r2SCAN meta-GGA gives NaSbP2S6 (P21, #4) a K_0 of 17 GPa.

r2SCAN meta-GGA gives Cs3LiSi4As4Te4 (R3m, #160) a K_0 of 5 GPa.

r2SCAN+U predicts that the neptunium tungsten oxide NpWO6 (R-3, #148) has a K_0 of 38 GPa.

r2SCAN+U predicts that Cm7Mo7O30 (R-3, #148) has a K_0 of 136 GPa.

r2SCAN+D4 gives the lithium copper telluride Li4Cu2Te3 (P-3m1, #164) a K_0 of 41 GPa.

r2SCAN meta-GGA gives stannite Cu2ZnGeSe4 a K_0 of 68 GPa.

r2SCAN+rVV10 gives LiIn2GeAs (R3m, #160) a K_0 of 55 GPa.

r2SCAN meta-GGA predicts that SnBrF (Pna21, #33) has a K_0 of 12 GPa.

r2SCAN meta-GGA predicts that the titanium tin tungsten oxide TiSnWO6 (P21/c, #14) has a K_0 of 122 GPa.

r2SCAN meta-GGA gives Ti2Ta3C4O (R-3m, #166) a K_0 of 286 GPa.

r2SCAN meta-GGA gives Mg2SiO4 (Fd-3m, #227) a K_0 of 192 GPa. Measurements on it find a bulk modulus of 184 GPa (spinel, 300 K).

r2SCAN+rVV10 predicts that Ti2Ta3 (R-3m) has a K_0 of 146 GPa.

r2SCAN+rVV10 gives the cesium tantalum sulfide Cs4Ta2S11 (Pca21, #29) a K_0 of 19 GPa.

r2SCAN meta-GGA predicts that Ta4CN (P-3m1, #164) has a K_0 of 281 GPa.

r2SCAN meta-GGA predicts that PbAl2O4 (Ama2) has a K_0 of 74 GPa.

r2SCAN+rVV10 gives the hafnium silicide Hf2Si3 (I-4m2, #119) a K_0 of 147 GPa.